First-principles data

Within DFT (PBEsol), the (010) surface plane of intermetallic Ni5CuAl6 (space group Cmmm) (slab thickness = 12.2 Å) is found to have an average distance from each atom to its closest neighbor of 2.451 Å, a film thickness (nucleus to nucleus) of 10.38 Å and a shortest interatomic contact of 2.381 Å.
The (100) surface plane of Ba2Mn2OSe2F2 (space group I4/mmm) (slab thickness = 6.4 Å) was studied in DFT (PBEsol), where its average distance from each atom to its closest neighbor equals 2.363 Å, its film thickness (nucleus to nucleus) equals 4.460 Å and its shortest interatomic contact equals 1.916 Å.
The (11-20) surface plane of intermetallic Ag2GaSn (space group P-6m2) (slab thickness = 6.5 Å) was studied in DFT (PBE), where its average distance from each atom to its closest neighbor equals 2.689 Å, its film thickness (nucleus to nucleus) equals 4.990 Å and its shortest interatomic contact equals 2.631 Å.
The (110) surface plane of intermetallic CuPt (space group P4/mmm) (slab thickness = 5.9 Å) was studied in DFT (PBE), where its average distance from each atom to its closest neighbor equals 2.644 Å, its film thickness (nucleus to nucleus) equals 3.888 Å and its shortest interatomic contact equals 2.627 Å.
Within DFT (PBEsol), the (010) surface plane of Ge3STe2 (space group Cm) (slab thickness = 8.1 Å) is found to have an average distance from each atom to its closest neighbor of 2.606 Å, a film thickness (nucleus to nucleus) of 6.458 Å and a shortest interatomic contact of 2.428 Å.
Within DFT (r2SCAN), the (001) surface plane of thorium digermanide (ThGe2) (space group Cmcm) (slab thickness = 4.0 Å) is found to have an average distance from each atom to its closest neighbor of 2.676 Å, a film thickness (nucleus to nucleus) of 2.355 Å and a shortest interatomic contact of 2.461 Å.
The (11-20) surface of HfNbC2 (space group P-6m2) (6.4 Å film) was studied in DFT (r2SCAN), where its average distance from each atom to its closest neighbor equals 2.132 Å, its film thickness (nucleus to nucleus) equals 4.845 Å and its shortest interatomic contact equals 2.052 Å.
Within DFT (r2SCAN), the (110) surface plane of intermetallic PtSn4 (space group Ccce) (slab thickness = 8.4 Å) is found to have an average distance from each atom to its closest neighbor of 2.700 Å, a film thickness (nucleus to nucleus) of 7.378 Å and a shortest interatomic contact of 2.670 Å.
The (001) surface of GeSiO4 (space group P21/c) (9.4 Å film) was studied in DFT (PBE), where its average distance from each atom to its closest neighbor equals 1.746 Å, its film thickness (nucleus to nucleus) equals 8.925 Å and its shortest interatomic contact equals 1.651 Å.
The (100) surface plane of Ga2AlP2Sb (space group I-4m2) (slab thickness = 4.1 Å) was studied in DFT (PBE), where its average distance from each atom to its closest neighbor equals 2.364 Å, its film thickness (nucleus to nucleus) equals 3.881 Å and its shortest interatomic contact equals 2.297 Å.
A sheet of BiSb5Se3Te6 (space group Cm) (2-layer-thick film) was studied in PBE+D3(BJ), where its average distance from each atom to its closest neighbor equals 2.979 Å, its vertical height h between the lowest and highest atoms equals 17.03 Å and its mean interlayer distance equals 9.875 Å.
Within DFT (r2SCAN), the (11-20) surface plane of Li2TaNbO6 (lithium tantalum niobium oxide) (space group R-3) (slab thickness = 5.2 Å) is found to have an average distance from each atom to its closest neighbor of 1.862 Å, a film thickness (nucleus to nucleus) of 5.512 Å and a shortest interatomic contact of 1.773 Å.